DFT results

ordered Sn0.25Ge0.25Si0.5O2 [P2, monoclinic], neutral Si vacancy (V_{Si}) (site 2 of 2), 24-atom host supercell
functional: r2SCAN meta-GGA
total magnetization of the cell: 4 μB
max. atomic spin moment ms: 0.658 μB

MgY2Te4 [C2/m]
functional: PET-OMat-S (machine-learned potential)
VRH shear modulus G: 16.78 GPa
Hill-averaged Young's modulus: 42.85 GPa
Poisson's ratio νH in the Hill approximation: 0.277
isotropic aggregate VP: 3.248 km s⁻¹
transverse wave speed cT in a polycrystalline solid: 1.804 km s⁻¹
Debye temperature from elastic constants: 186.9 K

Na4Se4Sn(101) slab [P-42_1c, tetragonal], slab thickness = 10.8 Å
functional: PBEsol+D3(BJ)
calculated band gap: 1.72 eV
lab value: bulk Na4Se4Sn (tetragonal): band gap = 2.17 eV (single crystal)

CaIrMg2(110) slab [Cmcm, orthorhombic], slab thickness = 11.7 Å
functional: r2SCAN+SOC
remark: doubtful
density of states within about 0.2 eV of the Fermi energy: 0.521 states/eV per atom

PdPt2Te6(11-20) slab [P-31m, trigonal], slab thickness = 10.5 Å
functional: HSE12s
remark: doubtful: the cell, or its vacuum, may be too small for this result
WF: 5.17 eV

NiSiZr [P6_3mc, hexagonal]
functional: SevenNet-l3i5 (machine-learned potential)
remark: doubtful: it relaxed to a cell whose proportions differ from the given one's by over 8%
VRH shear modulus G: 60.29 GPa
Hill-averaged Young's modulus: 158.6 GPa
c11: 250.8 GPa
c12: 114.9 GPa
c13: 108.1 GPa
c33: 160.2 GPa

MgZrPtAg [F-43m], (110) surface, 4.6 Å film
functional: DFT-LDA
remark: doubtful: it includes the strain energy of another functional's geometry
surface energy γ: 1.66 J/m^2

Co8N [Fm-3m, cubic], P-for-N substitution (P_{N}), 1-in-4 replacement
functional: PBEsol+DMFT
largest screened d-shell local moment in the paramagnetic phase: 1.372 μB
max. instantaneous d moment: 1.810 μB

Mg2S2SeZn(110) slab [Cmc2_1, orthorhombic], slab thickness = 6.0 Å
functional: SCAN+rVV10
remark: doubtful: it includes the strain energy of another functional's geometry
surface energy γ: 0.62 J/m^2

AgAuCu2 [P4/mmm, tetragonal], neutral Cu vacancy (V_{Cu}), 32-atom host supercell
functional: TM
density of states within about 0.4 eV of the Fermi energy: 0.284 states/eV per atom

B2FeMn [Amm2, orthorhombic]
functional: DFT (PBEsol)
bulk modulus B: 292 GPa

AuInSb(11-20) slab [P3m1, trigonal], slab thickness = 6.1 Å
functional: r2SCAN+SOC
WF: 4.53 eV

InAl3Sb4 [Cm], (010) surface, 11.1 Å film
functional: TASK
EA: 3.75 eV

AgTi12Zn3 [P4/mmm, tetragonal], neutral Zn vacancy (V_{Zn}) (site 2 of 2), 32-atom supercell, referenced to the pure elements
functional: HSE06 hybrid DFT
remark: doubtful: it includes the strain energy of another functional's geometry
E_f: 3.53 eV

C3Ca2 [Pnnm, orthorhombic]
functional: r2SCAN meta-GGA
electron band mass: 0.71 m0

BaBiLi(11-20) slab [P6_3/mmc, hexagonal], slab thickness = 5.0 Å
functional: SevenNet-0 (machine-learned potential)
surface energy γ: 0.44 J/m^2